DFT results

* calcium hafnium oxide Ca₂HfO₄ (Pbam): hybrid DFT (HSE06) maximum phonon frequency ω_max at Γ (HSE06, no NAC) 670 cm-1, IR intensity of the strongest mode (HSE06) 1833 km/mol per formula unit, HSE06 total integrated infrared absorption intensity per unit volume 60.08 km/mol per Å³, fraction of the total IR intensity in the strongest line (HSE06) 33 %, HSE06 frequency of the most intense IR mode 291 cm-1
* AgHgCdInS₄ (I4̄): hybrid DFT (HSE06) maximum phonon frequency ω_max at Γ (HSE06, no NAC) 317 cm-1, IR intensity of the strongest mode (HSE06) 988 km/mol per formula unit, HSE06 total integrated infrared absorption intensity per unit volume 11.93 km/mol per Å³, fraction of the total IR intensity in the strongest line (HSE06) 41 %, HSE06 frequency of the most intense IR mode 218 cm-1